N12 predicts that InAg2NaCl6 in R3, rhombohedral (-4.5% equibiaxial strain in (0001)) has an average ε_∞ of 3.494 and a long-wavelength refractive index n_∞ averaged over polarisation directions of 1.869.
r2SCAN meta-GGA gives Ga2Sc in P6/mmm, hexagonal a formation energy of -0.63 eV atom⁻¹.
HISS predicts that Ag2CoSnS4 in I-42m (-0.8% biaxial strain in the (100) plane) has a total magnetic moment per atom of 0.00 μB/atom.
Experiment gives Ge3N4 (phase not stated) a static permittivity of 6.5 (film). r2SCAN meta-GGA gives beta-Ge3N4 (-1% equibiaxial strain in (10-10)) a low-frequency dielectric constant of 9.3.